First-principles data

Ir on Si's site in alpha-quartz SiO2 (P3221) (charge -2, spin 1/2, about C1 symmetry, nucleus: Ir with 4 O at 1.98 to 2.05 Å, part of the defect and with the most spin) was studied in r²SCAN on HSE06 geometries (remark: transition-metal guests' couplings missed their lab check; the orbital term is left out, and may be large; the isotropic part lacks core polarization; in a test radical the isotropic part was over 25% off the all-electron value), where its anisotropic ¹⁹³Ir hyperfine constant b (A∥ = a + 2b) equals -19.7 MHz.